Relaxed structures from a DFT study of MgCp2 adsorbed on hydroxylated rutile SnO2(110), with 4.7 terminal OH and 4.7 bridging OH per nm²

They can include metastable forms and reference structures, such as a clean host or a free molecule. Learned potentials proposed many of the starting structures, and made any amorphous part.

A slab (C10H34MgO108Sn48), relaxed in r2SCAN+rVV10 with the first 90 atoms held:
201
Lattice="11.7086 0 0 4.0184 10.9974 0 0 0 36" pbc="T T F"
H 0.828 0.143 5.003
H 3.453 1.976 5.006
H 6.062 3.806 5
H 8.692 5.643 5.003
H 11.317 7.475 5.007
H 13.927 9.304 5.001
O 2.922 1.295 5.444
O 5.537 3.125 5.444
O 8.164 4.962 5.444
O 10.786 6.794 5.445
O 13.402 8.622 5.445
O 4.319 10.459 5.444
H 6.565 1.755 5.693
H 9.187 3.588 5.692
H 11.807 5.422 5.694
H 2.718 7.256 5.695
H 5.341 9.089 5.694
H 7.963 10.921 5.693
O 7.095 1.01 6.107
O 9.716 2.843 6.107
O 12.337 4.676 6.109
O 3.249 6.51 6.108
O 5.871 8.343 6.108
O 8.492 10.176 6.108
O 9.669 0.12 7.24
O 12.29 1.953 7.241
O 3.202 3.786 7.242
O 5.824 5.619 7.24
O 8.445 7.452 7.241
O 11.066 9.284 7.242
Sn 2.659 1.777 7.392
Sn 5.279 3.61 7.392
Sn 7.901 5.443 7.391
Sn 10.522 7.275 7.392
Sn 13.143 9.109 7.392
Sn 4.056 10.942 7.392
Sn 8.5 1.793 7.465
Sn 11.122 3.626 7.466
Sn 2.034 5.459 7.466
Sn 4.655 7.292 7.465
Sn 7.277 9.125 7.465
Sn 9.898 10.958 7.466
O 4.719 1.633 7.638
O 7.339 3.466 7.635
O 9.961 5.299 7.638
O 12.582 7.132 7.638
O 3.494 8.965 7.635
O 6.116 10.798 7.637
O 7.262 0.776 8.745
O 9.883 2.609 8.745
O 12.504 4.442 8.746
O 3.417 6.274 8.745
O 6.038 8.107 8.745
O 8.659 9.94 8.746
O 11.658 0.071 9.449
O 2.571 1.904 9.449
O 5.192 3.738 9.449
O 7.813 5.571 9.449
O 10.434 7.403 9.45
O 13.056 9.236 9.45
Sn 1.314 0.911 10.747
O 5.114 1.058 10.712
Sn 3.936 2.744 10.747
O 7.735 2.891 10.712
Sn 6.556 4.577 10.747
O 10.356 4.724 10.713
Sn 9.178 6.41 10.747
O 12.977 6.557 10.713
Sn 11.799 8.243 10.747
O 3.89 8.39 10.713
Sn 14.42 10.076 10.748
O 6.511 10.223 10.714
Sn 7.173 0.904 10.802
Sn 9.794 2.737 10.802
Sn 12.415 4.57 10.802
Sn 3.328 6.403 10.802
Sn 5.949 8.236 10.802
Sn 8.57 10.069 10.803
O 9.226 0.759 10.857
O 11.847 2.592 10.857
O 2.76 4.425 10.857
O 5.381 6.258 10.858
O 8.002 8.091 10.858
O 10.623 9.924 10.857
O 2.657 1.782 12.054
O 5.278 3.615 12.054
O 7.899 5.448 12.054
O 10.52 7.28 12.055
O 13.141 9.114 12.055
O 4.054 10.947 12.054
O 7.121 0.974 12.854
O 9.746 2.809 12.854
O 12.367 4.64 12.857
O 3.281 6.472 12.858
O 5.902 8.303 12.858
O 8.522 10.137 12.858
Sn 11.697 0.017 14.093
O 9.641 0.164 14.066
Sn 2.609 1.85 14.096
Sn 8.465 1.845 14.144
O 12.263 2 14.068
Sn 5.228 3.682 14.096
O 3.175 3.828 14.069
Sn 7.852 5.516 14.094
O 5.797 5.66 14.076
Sn 10.474 7.35 14.097
O 8.421 7.496 14.076
Sn 13.093 9.181 14.097
O 11.04 9.33 14.068
Sn 5.844 0.012 14.156
O 4.667 1.698 14.21
O 7.287 3.53 14.213
Sn 11.089 3.68 14.156
O 9.911 5.364 14.206
Sn 13.708 5.51 14.156
O 12.531 7.196 14.21
Sn 4.622 7.344 14.163
O 3.442 9.028 14.206
Sn 7.244 9.179 14.162
O 6.065 10.864 14.204
O 7.204 0.871 15.467
O 9.812 2.697 15.463
O 12.445 4.527 15.476
O 3.358 6.341 15.471
O 5.987 8.188 15.469
O 8.608 10.033 15.475
O 11.615 0.141 16.156
O 2.529 1.973 16.171
O 5.145 3.79 16.175
O 7.783 5.619 16.166
O 10.401 7.461 16.171
O 13.003 9.299 16.168
O 10.296 4.778 17.337
O 3.837 8.442 17.269
O 6.476 10.289 17.296
Sn 1.285 0.95 17.438
O 5.093 1.134 17.364
Sn 3.893 2.789 17.447
O 7.688 2.948 17.404
Sn 6.52 4.632 17.425
Sn 9.145 6.467 17.435
O 12.934 6.609 17.355
Sn 11.771 8.284 17.446
Sn 14.402 10.111 17.42
Sn 7.141 0.955 17.51
Sn 9.754 2.79 17.502
Sn 12.359 4.629 17.526
Sn 3.288 6.468 17.52
Sn 5.902 8.31 17.52
Sn 8.528 10.139 17.528
O 5.364 6.296 17.649
O 9.207 0.789 17.667
O 11.818 2.618 17.663
O 2.723 4.461 17.737
O 7.982 8.135 17.676
O 10.606 9.959 17.679
O 2.683 1.742 18.821
O 5.258 3.643 18.819
O 7.891 5.466 18.808
O 10.538 7.249 18.82
O 13.166 9.087 18.803
O 4.085 10.904 18.793
H 3.214 0.999 19.23
H 4.614 10.161 19.219
H 5.752 2.978 19.34
H 8.359 4.766 19.31
H 11.033 6.51 19.257
H 13.671 8.39 19.289
O 9.478 3.107 19.529
O 11.89 4.918 19.496
O 3.158 6.978 19.484
O 5.622 8.785 19.466
O 8.307 10.626 19.49
O 6.981 1.293 19.552
H 6.306 0.691 19.907
H 10.281 3.543 19.865
H 5.014 8.135 19.854
H 7.802 9.943 19.952
H 9.503 0.132 20.141
H 12.653 4.89 20.082
H 3.127 6.229 20.087
H 6.415 4.825 20.835
Mg 8.281 2.155 20.89
C 9.618 0.298 21.202
H 11.643 1.206 21.346
C 6.886 4.141 21.525
C 10.784 0.779 21.846
H 5.296 2.637 21.919
H 8.884 5.092 21.862
H 11.841 10.281 22.046
C 6.294 3.008 22.112
C 8.19 4.293 22.086
C 12.782 10.792 22.208
C 7.219 2.456 23.035
C 8.394 3.252 23.011
C 10.635 0.583 23.243
C 13.423 10.986 23.47
H 9.278 3.085 23.607
H 7.043 1.614 23.685
H 11.353 0.872 23.997
H 13.001 10.731 24.432

A slab (C10H34MgO108Sn48), relaxed in r2SCAN+rVV10 with the first 90 atoms held:
201
Lattice="11.7086 0 0 4.0184 10.9974 0 0 0 36" pbc="T T F"
H 0.828 0.143 5.003
H 3.453 1.976 5.006
H 6.062 3.806 5
H 8.692 5.643 5.003
H 11.317 7.475 5.007
H 13.927 9.304 5.001
O 2.922 1.295 5.444
O 5.537 3.125 5.444
O 8.164 4.962 5.444
O 10.786 6.794 5.445
O 13.402 8.622 5.445
O 4.319 10.459 5.444
H 6.565 1.755 5.693
H 9.187 3.588 5.692
H 11.807 5.422 5.694
H 2.718 7.256 5.695
H 5.341 9.089 5.694
H 7.963 10.921 5.693
O 7.095 1.01 6.107
O 9.716 2.843 6.107
O 12.337 4.676 6.109
O 3.249 6.51 6.108
O 5.871 8.343 6.108
O 8.492 10.176 6.108
O 9.669 0.12 7.24
O 12.29 1.953 7.241
O 3.202 3.786 7.242
O 5.824 5.619 7.24
O 8.445 7.452 7.241
O 11.066 9.284 7.242
Sn 2.659 1.777 7.392
Sn 5.279 3.61 7.392
Sn 7.901 5.443 7.391
Sn 10.522 7.275 7.392
Sn 13.143 9.109 7.392
Sn 4.056 10.942 7.392
Sn 8.5 1.793 7.465
Sn 11.122 3.626 7.466
Sn 2.034 5.459 7.466
Sn 4.655 7.292 7.465
Sn 7.277 9.125 7.465
Sn 9.898 10.958 7.466
O 4.719 1.633 7.638
O 7.339 3.466 7.635
O 9.961 5.299 7.638
O 12.582 7.132 7.638
O 3.494 8.965 7.635
O 6.116 10.798 7.637
O 7.262 0.776 8.745
O 9.883 2.609 8.745
O 12.504 4.442 8.746
O 3.417 6.274 8.745
O 6.038 8.107 8.745
O 8.659 9.94 8.746
O 11.658 0.071 9.449
O 2.571 1.904 9.449
O 5.192 3.738 9.449
O 7.813 5.571 9.449
O 10.434 7.403 9.45
O 13.056 9.236 9.45
Sn 1.314 0.911 10.747
O 5.114 1.058 10.712
Sn 3.936 2.744 10.747
O 7.735 2.891 10.712
Sn 6.556 4.577 10.747
O 10.356 4.724 10.713
Sn 9.178 6.41 10.747
O 12.977 6.557 10.713
Sn 11.799 8.243 10.747
O 3.89 8.39 10.713
Sn 14.42 10.076 10.748
O 6.511 10.223 10.714
Sn 7.173 0.904 10.802
Sn 9.794 2.737 10.802
Sn 12.415 4.57 10.802
Sn 3.328 6.403 10.802
Sn 5.949 8.236 10.802
Sn 8.57 10.069 10.803
O 9.226 0.759 10.857
O 11.847 2.592 10.857
O 2.76 4.425 10.857
O 5.381 6.258 10.858
O 8.002 8.091 10.858
O 10.623 9.924 10.857
O 2.657 1.782 12.054
O 5.278 3.615 12.054
O 7.899 5.448 12.054
O 10.52 7.28 12.055
O 13.141 9.114 12.055
O 4.054 10.947 12.054
O 7.126 0.974 12.851
O 9.747 2.809 12.854
O 12.366 4.637 12.854
O 3.279 6.471 12.851
O 5.902 8.305 12.852
O 8.52 10.138 12.852
Sn 11.696 0.018 14.099
O 9.643 0.167 14.054
Sn 2.608 1.849 14.097
O 12.262 1.996 14.057
Sn 5.229 3.684 14.095
O 3.174 3.828 14.061
Sn 7.854 5.515 14.098
O 5.8 5.662 14.061
Sn 10.473 7.349 14.098
O 8.421 7.496 14.06
Sn 13.093 9.184 14.097
O 11.038 9.329 14.057
Sn 5.845 0.013 14.15
O 4.667 1.697 14.196
Sn 8.469 1.848 14.154
O 7.288 3.529 14.196
Sn 11.087 3.676 14.161
O 9.912 5.363 14.201
Sn 13.705 5.51 14.158
O 12.53 7.197 14.197
Sn 4.622 7.344 14.156
O 3.443 9.03 14.196
Sn 7.244 9.177 14.158
O 6.064 10.861 14.198
O 7.207 0.86 15.454
O 9.82 2.695 15.476
O 12.437 4.522 15.468
O 3.361 6.351 15.454
O 5.991 8.184 15.46
O 8.607 10.027 15.463
O 11.606 0.149 16.161
O 2.524 1.963 16.16
O 5.155 3.792 16.157
O 7.79 5.615 16.159
O 10.39 7.465 16.166
O 13.004 9.313 16.155
O 5.08 1.129 17.31
O 7.686 2.947 17.339
O 12.92 6.612 17.272
O 3.842 8.451 17.261
O 6.469 10.286 17.298
Sn 1.282 0.956 17.442
Sn 3.896 2.793 17.427
Sn 6.518 4.631 17.427
O 10.299 4.769 17.381
Sn 9.147 6.466 17.442
Sn 11.773 8.29 17.434
Sn 14.393 10.117 17.433
Sn 7.129 0.97 17.497
Sn 9.745 2.793 17.538
Sn 12.371 4.635 17.524
Sn 3.275 6.475 17.505
Sn 5.901 8.305 17.514
Sn 8.526 10.142 17.518
O 2.737 4.464 17.643
O 5.346 6.299 17.648
O 9.193 0.787 17.681
O 11.822 2.628 17.68
O 7.982 8.144 17.676
O 10.607 9.969 17.669
O 7.918 5.415 18.735
O 2.686 1.753 18.802
O 5.266 3.622 18.795
O 10.547 7.261 18.811
O 13.184 9.055 18.784
O 4.094 10.894 18.795
H 3.216 1.018 19.224
H 13.717 8.312 19.203
H 4.627 10.146 19.204
H 5.777 2.933 19.279
H 11.061 6.535 19.255
O 6.859 1.382 19.517
O 12.206 5.138 19.482
O 3.026 6.953 19.457
O 5.62 8.758 19.467
O 8.327 10.65 19.475
O 9.518 2.887 19.575
H 7.691 5.674 19.688
H 9.401 3.812 19.842
H 6.243 0.716 19.868
H 2.46 6.29 19.881
H 5.041 8.097 19.877
H 11.926 4.397 20.032
H 7.857 9.964 19.967
Mg 8.357 1.815 20.843
H 14.343 10.486 20.757
H 11.763 9.75 20.894
H 7.143 7.106 21.12
H 5.487 4.998 21.185
C 6.538 4.982 21.437
C 7.42 6.091 21.38
C 13.602 10.881 21.433
C 12.247 10.486 21.519
C 7.257 3.869 21.944
C 8.676 5.666 21.854
H 9.559 6.282 21.956
C 8.572 4.308 22.224
H 6.79 2.961 22.311
C 9.817 0.872 22.427
C 7.62 0.237 22.553
H 10.764 1.348 22.636
H 9.354 3.729 22.696
H 6.592 0.154 22.877
C 8.604 1.083 23.12
H 8.452 1.765 23.944

A slab (C10H34MgO108Sn48), relaxed in r2SCAN+rVV10 with the first 90 atoms held:
201
Lattice="11.7086 0 0 4.0184 10.9974 0 0 0 36" pbc="T T F"
H 0.828 0.143 5.003
H 3.453 1.976 5.006
H 6.062 3.806 5
H 8.692 5.643 5.003
H 11.317 7.475 5.007
H 13.927 9.304 5.001
O 2.922 1.295 5.444
O 5.537 3.125 5.444
O 8.164 4.962 5.444
O 10.786 6.794 5.445
O 13.402 8.622 5.445
O 4.319 10.459 5.444
H 6.565 1.755 5.693
H 9.187 3.588 5.692
H 11.807 5.422 5.694
H 2.718 7.256 5.695
H 5.341 9.089 5.694
H 7.963 10.921 5.693
O 7.095 1.01 6.107
O 9.716 2.843 6.107
O 12.337 4.676 6.109
O 3.249 6.51 6.108
O 5.871 8.343 6.108
O 8.492 10.176 6.108
O 9.669 0.12 7.24
O 12.29 1.953 7.241
O 3.202 3.786 7.242
O 5.824 5.619 7.24
O 8.445 7.452 7.241
O 11.066 9.284 7.242
Sn 2.659 1.777 7.392
Sn 5.279 3.61 7.392
Sn 7.901 5.443 7.391
Sn 10.522 7.275 7.392
Sn 13.143 9.109 7.392
Sn 4.056 10.942 7.392
Sn 8.5 1.793 7.465
Sn 11.122 3.626 7.466
Sn 2.034 5.459 7.466
Sn 4.655 7.292 7.465
Sn 7.277 9.125 7.465
Sn 9.898 10.958 7.466
O 4.719 1.633 7.638
O 7.339 3.466 7.635
O 9.961 5.299 7.638
O 12.582 7.132 7.638
O 3.494 8.965 7.635
O 6.116 10.798 7.637
O 7.262 0.776 8.745
O 9.883 2.609 8.745
O 12.504 4.442 8.746
O 3.417 6.274 8.745
O 6.038 8.107 8.745
O 8.659 9.94 8.746
O 11.658 0.071 9.449
O 2.571 1.904 9.449
O 5.192 3.738 9.449
O 7.813 5.571 9.449
O 10.434 7.403 9.45
O 13.056 9.236 9.45
Sn 1.314 0.911 10.747
O 5.114 1.058 10.712
Sn 3.936 2.744 10.747
O 7.735 2.891 10.712
Sn 6.556 4.577 10.747
O 10.356 4.724 10.713
Sn 9.178 6.41 10.747
O 12.977 6.557 10.713
Sn 11.799 8.243 10.747
O 3.89 8.39 10.713
Sn 14.42 10.076 10.748
O 6.511 10.223 10.714
Sn 7.173 0.904 10.802
Sn 9.794 2.737 10.802
Sn 12.415 4.57 10.802
Sn 3.328 6.403 10.802
Sn 5.949 8.236 10.802
Sn 8.57 10.069 10.803
O 9.226 0.759 10.857
O 11.847 2.592 10.857
O 2.76 4.425 10.857
O 5.381 6.258 10.858
O 8.002 8.091 10.858
O 10.623 9.924 10.857
O 2.657 1.782 12.054
O 5.278 3.615 12.054
O 7.899 5.448 12.054
O 10.52 7.28 12.055
O 13.141 9.114 12.055
O 4.054 10.947 12.054
O 7.121 0.973 12.855
O 9.747 2.809 12.855
O 12.368 4.639 12.859
O 3.282 6.472 12.86
O 5.903 8.303 12.86
O 8.522 10.136 12.86
Sn 11.698 0.016 14.093
O 9.641 0.164 14.071
Sn 2.609 1.849 14.096
Sn 8.466 1.844 14.141
O 12.263 1.999 14.074
Sn 5.229 3.682 14.096
O 3.175 3.828 14.075
Sn 7.853 5.516 14.093
O 5.798 5.66 14.082
Sn 10.475 7.349 14.096
O 8.421 7.496 14.082
Sn 13.094 9.18 14.096
O 11.04 9.33 14.074
Sn 5.844 0.011 14.156
O 4.668 1.698 14.215
O 7.287 3.529 14.219
Sn 11.089 3.68 14.156
O 9.911 5.363 14.212
Sn 13.709 5.51 14.156
O 12.532 7.196 14.215
Sn 4.622 7.344 14.163
O 3.442 9.028 14.212
Sn 7.244 9.178 14.163
O 6.066 10.864 14.21
O 7.205 0.872 15.47
O 9.811 2.697 15.466
O 12.443 4.529 15.482
O 3.358 6.341 15.475
O 5.987 8.188 15.473
O 8.608 10.034 15.48
O 11.615 0.142 16.16
O 2.53 1.971 16.175
O 5.147 3.787 16.18
O 7.785 5.616 16.171
O 10.403 7.459 16.175
O 13.003 9.299 16.172
O 3.837 8.441 17.278
O 6.476 10.288 17.308
Sn 1.285 0.95 17.44
O 5.095 1.135 17.378
Sn 3.893 2.789 17.448
O 7.691 2.947 17.426
Sn 6.52 4.632 17.426
O 10.293 4.776 17.353
Sn 9.144 6.468 17.436
O 12.934 6.609 17.368
Sn 11.771 8.284 17.449
Sn 14.403 10.109 17.419
Sn 7.143 0.952 17.508
Sn 9.757 2.787 17.5
Sn 12.359 4.628 17.529
Sn 3.29 6.466 17.521
Sn 5.904 8.308 17.522
Sn 8.529 10.139 17.531
O 9.209 0.787 17.684
O 11.819 2.617 17.67
O 2.722 4.46 17.745
O 5.365 6.295 17.657
O 7.982 8.136 17.685
O 10.607 9.958 17.687
O 2.683 1.742 18.828
O 5.257 3.644 18.827
O 7.888 5.47 18.816
O 10.537 7.249 18.827
O 13.168 9.087 18.815
O 4.087 10.899 18.801
H 3.214 0.998 19.233
H 4.621 10.15 19.212
H 5.747 2.97 19.337
H 8.362 4.775 19.315
H 11.034 6.505 19.257
H 13.674 8.382 19.287
O 9.506 3.084 19.542
O 11.894 4.911 19.505
O 3.162 6.969 19.492
O 5.614 8.777 19.472
O 8.313 10.622 19.498
O 6.985 1.28 19.561
H 4.998 8.125 19.843
H 6.296 0.689 19.907
H 10.3 3.549 19.861
H 7.805 9.936 19.954
H 9.498 0.166 20.139
H 12.668 4.913 20.077
H 3.15 6.211 20.085
Mg 8.257 2.19 20.86
H 6.411 4.799 20.891
C 9.623 0.277 21.205
H 11.607 1.257 21.367
C 6.895 4.114 21.572
C 10.769 0.779 21.856
H 5.328 2.577 21.947
H 8.883 5.076 21.902
H 11.909 10.147 22.019
C 6.323 2.956 22.14
C 8.197 4.268 22.12
C 12.834 10.682 22.193
C 7.269 2.388 23.031
C 8.429 3.2 23.014
C 10.647 0.515 23.262
C 13.481 10.852 23.471
H 9.321 3.039 23.6
H 7.111 1.523 23.657
H 11.363 0.806 24.016
H 13.081 10.527 24.42

A slab (C10H34MgO108Sn48), relaxed in r2SCAN+rVV10 with the first 90 atoms held:
201
Lattice="11.7086 0 0 4.0184 10.9974 0 0 0 36" pbc="T T F"
H 0.828 0.143 5.003
H 3.453 1.976 5.006
H 6.062 3.806 5
H 8.692 5.643 5.003
H 11.317 7.475 5.007
H 13.927 9.304 5.001
O 2.922 1.295 5.444
O 5.537 3.125 5.444
O 8.164 4.962 5.444
O 10.786 6.794 5.445
O 13.402 8.622 5.445
O 4.319 10.459 5.444
H 6.565 1.755 5.693
H 9.187 3.588 5.692
H 11.807 5.422 5.694
H 2.718 7.256 5.695
H 5.341 9.089 5.694
H 7.963 10.921 5.693
O 7.095 1.01 6.107
O 9.716 2.843 6.107
O 12.337 4.676 6.109
O 3.249 6.51 6.108
O 5.871 8.343 6.108
O 8.492 10.176 6.108
O 9.669 0.12 7.24
O 12.29 1.953 7.241
O 3.202 3.786 7.242
O 5.824 5.619 7.24
O 8.445 7.452 7.241
O 11.066 9.284 7.242
Sn 2.659 1.777 7.392
Sn 5.279 3.61 7.392
Sn 7.901 5.443 7.391
Sn 10.522 7.275 7.392
Sn 13.143 9.109 7.392
Sn 4.056 10.942 7.392
Sn 8.5 1.793 7.465
Sn 11.122 3.626 7.466
Sn 2.034 5.459 7.466
Sn 4.655 7.292 7.465
Sn 7.277 9.125 7.465
Sn 9.898 10.958 7.466
O 4.719 1.633 7.638
O 7.339 3.466 7.635
O 9.961 5.299 7.638
O 12.582 7.132 7.638
O 3.494 8.965 7.635
O 6.116 10.798 7.637
O 7.262 0.776 8.745
O 9.883 2.609 8.745
O 12.504 4.442 8.746
O 3.417 6.274 8.745
O 6.038 8.107 8.745
O 8.659 9.94 8.746
O 11.658 0.071 9.449
O 2.571 1.904 9.449
O 5.192 3.738 9.449
O 7.813 5.571 9.449
O 10.434 7.403 9.45
O 13.056 9.236 9.45
Sn 1.314 0.911 10.747
O 5.114 1.058 10.712
Sn 3.936 2.744 10.747
O 7.735 2.891 10.712
Sn 6.556 4.577 10.747
O 10.356 4.724 10.713
Sn 9.178 6.41 10.747
O 12.977 6.557 10.713
Sn 11.799 8.243 10.747
O 3.89 8.39 10.713
Sn 14.42 10.076 10.748
O 6.511 10.223 10.714
Sn 7.173 0.904 10.802
Sn 9.794 2.737 10.802
Sn 12.415 4.57 10.802
Sn 3.328 6.403 10.802
Sn 5.949 8.236 10.802
Sn 8.57 10.069 10.803
O 9.226 0.759 10.857
O 11.847 2.592 10.857
O 2.76 4.425 10.857
O 5.381 6.258 10.858
O 8.002 8.091 10.858
O 10.623 9.924 10.857
O 2.657 1.782 12.054
O 5.278 3.615 12.054
O 7.899 5.448 12.054
O 10.52 7.28 12.055
O 13.141 9.114 12.055
O 4.054 10.947 12.054
O 7.121 0.974 12.855
O 9.747 2.809 12.855
O 12.37 4.639 12.859
O 3.279 6.47 12.86
O 5.903 8.305 12.86
O 8.521 10.136 12.86
Sn 11.697 0.016 14.095
O 9.642 0.165 14.069
Sn 2.609 1.848 14.094
Sn 8.467 1.845 14.142
O 12.261 1.997 14.074
Sn 5.23 3.683 14.096
O 3.176 3.829 14.081
Sn 7.851 5.516 14.095
O 5.799 5.66 14.076
Sn 10.474 7.348 14.094
O 8.419 7.495 14.081
Sn 13.094 9.181 14.095
O 11.04 9.331 14.074
Sn 5.844 0.012 14.154
O 4.669 1.699 14.215
O 7.289 3.53 14.218
Sn 11.088 3.679 14.154
O 9.907 5.362 14.215
Sn 13.709 5.511 14.165
O 12.532 7.197 14.208
Sn 4.622 7.343 14.156
O 3.443 9.029 14.217
Sn 7.243 9.177 14.165
O 6.063 10.861 14.209
O 7.207 0.873 15.469
O 9.812 2.695 15.469
O 12.435 4.525 15.476
O 3.37 6.352 15.477
O 5.984 8.179 15.477
O 8.605 10.037 15.477
O 11.612 0.138 16.171
O 2.531 1.957 16.167
O 5.158 3.796 16.18
O 7.77 5.622 16.179
O 10.399 7.459 16.166
O 13.009 9.303 16.17
O 12.934 6.62 17.297
O 3.856 8.442 17.342
O 6.466 10.285 17.301
Sn 1.286 0.954 17.442
O 5.096 1.137 17.366
Sn 3.892 2.79 17.435
O 7.693 2.949 17.437
Sn 6.518 4.633 17.442
O 10.29 4.768 17.361
Sn 9.15 6.465 17.433
Sn 11.768 8.284 17.441
Sn 14.399 10.105 17.428
Sn 7.142 0.953 17.506
Sn 9.759 2.784 17.505
Sn 12.362 4.636 17.525
Sn 3.274 6.46 17.524
Sn 5.915 8.305 17.524
Sn 8.527 10.142 17.525
O 9.208 0.785 17.689
O 11.819 2.622 17.684
O 2.724 4.451 17.666
O 5.351 6.3 17.743
O 7.991 8.133 17.664
O 10.604 9.96 17.681
O 2.688 1.742 18.817
O 5.252 3.638 18.826
O 7.89 5.478 18.825
O 10.547 7.237 18.815
O 13.164 9.078 18.811
O 4.076 10.916 18.815
H 3.225 0.999 19.22
H 11.061 6.478 19.219
H 5.737 2.959 19.335
H 8.365 4.785 19.326
H 13.663 8.347 19.262
H 4.584 10.199 19.274
O 11.993 5.016 19.488
O 2.828 6.781 19.487
O 5.774 8.823 19.491
O 8.297 10.618 19.489
O 6.971 1.274 19.557
O 9.502 3.07 19.553
H 6.286 0.678 19.902
H 10.302 3.494 19.906
H 12.814 5.328 19.897
H 7.717 9.955 19.894
H 9.547 0.21 20.126
H 3.588 6.718 20.073
H 5.653 8.074 20.082
Mg 8.235 2.175 20.865
H 6.442 4.81 20.879
C 9.596 0.261 21.204
H 11.55 1.257 21.561
C 6.899 4.117 21.569
H 11.846 10.071 21.83
H 5.293 2.611 21.902
H 8.902 5.032 21.942
C 10.688 0.739 21.96
C 6.292 2.966 22.117
C 8.194 4.239 22.14
C 12.748 10.604 22.098
C 7.211 2.368 23.016
C 8.387 3.157 23.028
C 10.472 0.396 23.337
C 13.303 10.711 23.425
H 7.027 1.497 23.626
H 9.264 2.975 23.63
H 11.127 0.655 24.155
H 12.842 10.33 24.324

A slab (H24O108Sn48), relaxed in r2SCAN+rVV10 with the first 90 atoms held:
180
Lattice="11.7086 0 0 4.0184 10.9974 0 0 0 32" pbc="T T F"
H 0.828 0.143 5.003
H 3.453 1.976 5.006
H 6.062 3.806 5
H 8.692 5.643 5.003
H 11.317 7.475 5.007
H 13.927 9.304 5.001
O 2.922 1.295 5.444
O 5.537 3.125 5.444
O 8.164 4.962 5.444
O 10.786 6.794 5.445
O 13.402 8.622 5.445
O 4.319 10.459 5.444
H 6.565 1.755 5.693
H 9.187 3.588 5.692
H 11.807 5.422 5.694
H 2.718 7.256 5.695
H 5.341 9.089 5.694
H 7.963 10.921 5.693
O 7.095 1.01 6.107
O 9.716 2.843 6.107
O 12.337 4.676 6.109
O 3.249 6.51 6.108
O 5.871 8.343 6.108
O 8.492 10.176 6.108
O 9.669 0.12 7.24
O 12.29 1.953 7.241
O 3.202 3.786 7.242
O 5.824 5.619 7.24
O 8.445 7.452 7.241
O 11.066 9.284 7.242
Sn 2.659 1.777 7.392
Sn 5.279 3.61 7.392
Sn 7.901 5.443 7.391
Sn 10.522 7.275 7.392
Sn 13.143 9.109 7.392
Sn 4.056 10.942 7.392
Sn 8.5 1.793 7.465
Sn 11.122 3.626 7.466
Sn 2.034 5.459 7.466
Sn 4.655 7.292 7.465
Sn 7.277 9.125 7.465
Sn 9.898 10.958 7.466
O 4.719 1.633 7.638
O 7.339 3.466 7.635
O 9.961 5.299 7.638
O 12.582 7.132 7.638
O 3.494 8.965 7.635
O 6.116 10.798 7.637
O 7.262 0.776 8.745
O 9.883 2.609 8.745
O 12.504 4.442 8.746
O 3.417 6.274 8.745
O 6.038 8.107 8.745
O 8.659 9.94 8.746
O 11.658 0.071 9.449
O 2.571 1.904 9.449
O 5.192 3.738 9.449
O 7.813 5.571 9.449
O 10.434 7.403 9.45
O 13.056 9.236 9.45
Sn 1.314 0.911 10.747
O 5.114 1.058 10.712
Sn 3.936 2.744 10.747
O 7.735 2.891 10.712
Sn 6.556 4.577 10.747
O 10.356 4.724 10.713
Sn 9.178 6.41 10.747
O 12.977 6.557 10.713
Sn 11.799 8.243 10.747
O 3.89 8.39 10.713
Sn 14.42 10.076 10.748
O 6.511 10.223 10.714
Sn 7.173 0.904 10.802
Sn 9.794 2.737 10.802
Sn 12.415 4.57 10.802
Sn 3.328 6.403 10.802
Sn 5.949 8.236 10.802
Sn 8.57 10.069 10.803
O 9.226 0.759 10.857
O 11.847 2.592 10.857
O 2.76 4.425 10.857
O 5.381 6.258 10.858
O 8.002 8.091 10.858
O 10.623 9.924 10.857
O 2.657 1.782 12.054
O 5.278 3.615 12.054
O 7.899 5.448 12.054
O 10.52 7.28 12.055
O 13.141 9.114 12.055
O 4.054 10.947 12.054
O 12.363 4.64 12.847
O 3.278 6.477 12.847
O 5.898 8.307 12.847
O 8.523 10.141 12.848
O 7.125 0.975 12.85
O 9.743 2.807 12.85
O 9.643 0.164 14.047
O 12.262 1.997 14.045
O 3.178 3.832 14.041
O 5.796 5.664 14.042
O 8.418 7.494 14.047
O 11.04 9.329 14.048
Sn 11.695 0.018 14.099
Sn 2.607 1.854 14.099
Sn 5.23 3.685 14.101
Sn 7.849 5.516 14.1
Sn 13.709 5.511 14.145
Sn 10.47 7.352 14.102
Sn 13.093 9.184 14.1
Sn 5.847 0.015 14.16
O 4.666 1.699 14.188
Sn 8.466 1.845 14.162
O 7.287 3.53 14.19
Sn 11.085 3.678 14.158
O 9.91 5.366 14.19
O 12.529 7.196 14.194
Sn 4.621 7.344 14.155
O 3.443 9.028 14.186
Sn 7.242 9.177 14.15
O 6.065 10.864 14.19
O 12.465 4.512 15.445
O 8.609 10.006 15.445
O 7.21 0.855 15.461
O 9.825 2.692 15.461
O 3.359 6.349 15.453
O 5.986 8.182 15.451
O 11.608 0.139 16.152
O 2.516 1.989 16.155
O 5.144 3.816 16.158
O 7.759 5.633 16.156
O 10.383 7.481 16.162
O 13.011 9.305 16.157
O 5.052 1.111 17.229
O 10.334 4.81 17.239
O 7.69 2.953 17.3
O 12.923 6.614 17.296
O 3.836 8.455 17.264
O 6.462 10.284 17.258
Sn 1.283 0.956 17.427
Sn 3.91 2.788 17.432
Sn 9.14 6.452 17.43
Sn 11.768 8.294 17.433
Sn 14.385 10.133 17.439
Sn 7.119 0.977 17.528
Sn 9.742 2.815 17.526
Sn 6.523 4.622 17.453
Sn 12.371 4.63 17.494
Sn 3.28 6.479 17.507
Sn 5.899 8.308 17.507
Sn 8.522 10.136 17.499
O 11.822 2.623 17.643
O 9.197 0.805 17.658
O 2.739 4.468 17.689
O 5.354 6.3 17.66
O 7.976 8.129 17.657
O 10.596 9.959 17.653
O 2.682 1.748 18.795
O 5.306 3.561 18.797
O 7.937 5.405 18.793
O 10.534 7.263 18.804
O 13.167 9.08 18.794
O 4.09 10.908 18.791
H 3.211 1 19.205
H 5.834 2.795 19.204
H 8.473 4.641 19.197
H 13.703 8.345 19.21
H 4.62 10.16 19.201
H 11.022 6.57 19.299
O 9.464 3.338 19.449
O 8.26 10.627 19.447
O 6.734 1.419 19.452
O 12.046 4.947 19.476
O 3.064 6.995 19.459
O 5.642 8.793 19.455
H 6.144 0.744 19.821
H 10.295 3.731 19.761
H 2.592 6.312 19.948
H 5.1 8.117 19.888
H 7.744 9.943 19.896
H 12.617 4.42 20.044
